First-principles data

MgSc₂Fe in No. 123 ((001)-plane biaxial strain: -1%) was studied in revTPSS, where its near-Fermi-level density of states (DOS, window half-width ≈ 0.2 eV) equals 0.402 states/eV per atom, its energy difference ΔE with respect to the unstrained lattice equals 2.326 meV per atom and its half-trace of the in-plane stress tensor (compression negative) equals -1.639 GPa. Within LDA, Na2HgSiS3Se in Cm is found to have an effective mass of electrons of 0.21 m_0. Within r2SCAN, GaAl₃P₃As in No. 160 (fixed GaAl₃P₃Sb cell) is found to have a θ_D from elastic constants of 474.1 K. Within MACE-MPA-0 (machine-learned potential), TaV₂Nb₂Si₁₀ in No. 139 is found to have a shear modulus (VRH average) of 108.7 GPa, a Hill-averaged Young's modulus of 275.8 GPa, an elastic tensor component C11 of 255.1 GPa, an elastic tensor component C12 of 166.3 GPa, an elastic tensor component C13 of 123.5 GPa and an elastic tensor component C33 of 490.3 GPa. SiPb in I-4m2 was studied in AM05, where its volume equals 23 Å³/atom. Cd₃Zn₅S₆Te₂ in No. 156 was studied in PBEsol, where its theoretical minimum direct band gap equals 0.244 eV. Within MACE-MPA-0 (machine-learned potential), UPdCu₄ in No. 216 is found to have a shear modulus (VRH average) of 52.89 GPa, a Hill-averaged Young's modulus of 139.2 GPa, an elastic tensor component C11 of 195.3 GPa, an elastic tensor component C12 of 91.68 GPa, an elastic tensor component C44 of 53.61 GPa and a polycrystalline Poisson's ratio ν (Hill average) of 0.316. Within LDA, Ru₂Mn in No. 164 (remark: not the ground state; doubtful) is found to have a formation enthalpy of 0.3 eV/atom.